HCOOH* dissociation to COOH* + H* on CH3/Ru(0001) with 5.9 CH3 species/nm², surface cell area 1.02 nm² by RPBE//rev-vdW-DF2 (remark: any barrier to entering the layer is left out) → energy of the transition state relative to the gas-phase reactant 0.76 eV
reaction Si2H6* → SiH3SiH2* + H* on Si-terminated PtSi(011) (axes b < a < c) precovered with 3.8 CH3 per nm², surface cell area 1.58 nm² by rev-vdW-DF2 (remark: this method missed its lab check on clean surfaces' barriers; any barrier to entering the layer is left out) → energy of the transition state relative to the gas-phase reactant -0.14 eV
Al(CH3)3* → Al(CH3)2* + CH3* on Mo(321) precovered with 7.2 Cl atoms/nm², surface cell area 1.11 nm² by r2SCAN+rVV10//rev-vdW-DF2 (remark: the same calculation in rev-vdW-DF2 missed its lab check on clean surfaces' barriers; the layer rearranges into a higher form than its reference, and a lower one may exist) → energy of the transition state relative to the gas-phase reactant -0.77 eV
RhCl(PF3)2* → RhCl(PF3)* + PF3* on Rh(211) precovered with 7.9 O atoms/nm², surface cell area 1.78 nm² by optB88-vdW//rev-vdW-DF2 (remark: the same calculation in rev-vdW-DF2 missed its lab check on clean surfaces' barriers; the barrier may be far too high, as the path may not begin at the reactant's lowest pose; the layer rearranges into a higher form than its reference, and a lower one may exist) → energy of the transition state relative to the gas-phase reactant -2.26 eV
step H2O* → OH* + H* on hfac-precovered Ir(211) (1.6 hfac/nm²), 1.82 nm² cell, hfac: hexafluoroacetylacetonate by r2SCAN+rVV10//rev-vdW-DF2 (remark: the same calculation in rev-vdW-DF2 missed its lab check on clean surfaces' barriers; any barrier to entering the layer is left out) → energy of the transition state relative to the gas-phase reactant -0.30 eV
SiH2I2* → SiH2I* + I* on Si/Ti-terminated Ti5Si3(0001) by optB88-vdW//rev-vdW-DF2 (remark: the same calculation in rev-vdW-DF2 missed its lab check; the program warned about an electronic state; it probably has a faster way to split) → energy of the transition state relative to the gas-phase reactant -2.82 eV
the reaction SiHCl3* → SiHCl2* + Cl* on Ru/Si-terminated CsCl-type RuSi(110) precovered with 7.2 Cl per nm², 0.97 nm² cell by RPBE//rev-vdW-DF2 (remark: the surface itself rearranges; the layer rearranges into a higher form than its reference, and a lower one may exist; DFT didn't follow the whole path) → energy of the transition state relative to the gas-phase reactant 2.98 eV
the reaction Ni(CH2CHCH2)2* → Ni(CH2CHCH2)* + CH2CHCH2* on Si-terminated NiSi2(111) precovered with 5.2 CH3 per nm², 1.15 nm² cell by RPBE//rev-vdW-DF2 (remark: the barrier may be too high, as the path starts above the reactants' lowest state; the saddle has no imaginary mode on a rigid slab) → energy of the transition state relative to the gas-phase reactant 0.84 eV, energy of the transition state less that on the clean surface, both relative to the gas 2.28 eV